DFT results

ωB97M-V//ωB97X-D3(BJ) run on breakup of free Hf(SiH3)Cl3⁺ into the SiH3⁺ fragment ion and its neutral partner HfCl3 (remark: not checked against measurements) finished: D(0 K) = 1.59 eV
rev-vdW-DF2 run on NHNH_ads on nickel (111) finished: ΔZPE of adsorption = 0.07 eV, net Bader charge of the adsorbate = -0.50 e, work function shift on adsorption at 1 adsorbate per 0.85 nm² = -0.96 eV, highest harmonic vibrational frequency of the adsorbate = 3315 cm^-1
ωB97M-V//r²SCAN+rVV10 run on α-cristobalite SiO2(101) with single silanols (one OH per surface Si) at 4.9 per nm², reaction O-GaMe2* → O-Ga(CH2)* + CH4 (hydrogen transfer between ligands; following O-H* + GaMe3 → O-GaMe2* + CH4; the grafted Ga is bonded to one O and one OH of the surface), A = 1.63 nm² per surface cell (remark: not checked against measurements; a lower path may exist; other bonds change too) finished: reverse barrier from the adsorbed products = 4.42 eV
r²SCAN+rVV10 run on fluorinated wurtzite ZnO(10-10), with 11.9 F per nm², surface O atom (bonded to 4 Zn; 2.6 Å below the surface's top heavy atom; one of 4 alike) (remark: the surface is metastable, as it has a lower form) finished: min. O-Zn bond distance = 1.93 Å, maximum bond distance r_max(O–Zn) = 2.09 Å
rev-vdW-DF2//r²SCAN+rVV10 run on Si(100)(2×1)-Br, one Br atop each dimer atom, etch step (*Si)2(*SiBr)SiBr + Br(g) → (*Si)2SiBr2 + *SiBr• (Br• breaking the Si-Si dimer bond), surface area of 1.18 nm² per cell (remark: not checked against measurements; without the halogen atom's spin-orbit coupling) finished: E_ads before reaction (negative = bound) = -0.46 eV
r²SCAN run on cubic Cu (Fm-3m, cubic), bound vacancy–carbon pair, C coordinated by 5 Cu finished: C Bader charge = -0.80 e, carbon atomic volume V from Bader partitioning = 10.1 Å³
r²SCAN-D4//ωB97X-D3(BJ) run on dissociative electron capture by gaseous TiBr2 to give TiBr⁻ and atomic bromine (remark: not checked against measurements) finished: 0 K thermochemical threshold energy = 3.43 eV
r²SCAN run on orthorhombic NiSi (Pnma, orthorhombic), MnP prototype, b < a < c setting, isotropic in-plane tensile strain in (001), perpendicular direction free to relax finished: in-plane normal stress along [100] at maximum stress (tension positive) = 20.2 GPa, normal stress along the in-plane direction transverse to [100] at the highest stress (tensile positive, compressive negative) = 12.2 GPa, smallest nickel–nickel separation at maximum stress between atoms that were neighbours at zero strain = 2.49 Å, maximum Ni-Ni distance at maximum stress among pairs that are neighbors at zero strain = 2.94 Å, smallest silicon–silicon separation at maximum stress between atoms that were neighbours at zero strain = 2.93 Å, maximum Si-Si distance at maximum stress among pairs that are neighbors at zero strain = 2.93 Å